Computed values

Formula  Symmetry  System  Theory  Electronic DOS in a window of about ±0.4 eV centered on the Fermi energy [states/eV per atom]
CoPdSb₂  P3̄m1  -  LDA  0.627
TaNb₂Mo₃  P4/mmm  titanium substituting for niobium, 1/8 substitution  GAM  0.903